DFT results

Within r²SCAN, Si (Fd-3m) with B on 0.463% of the Si sites (2.3×10²⁰ cm⁻³) (periodic array of neutral dopants, at the undoped r2SCAN lattice, no spin-orbit coupling) (remark: the same calculation in HSE06 missed its lab check) is found to have an optical m* for p-type carriers of 0.334 m_e and a Drude plasma frequency of 0.973 eV.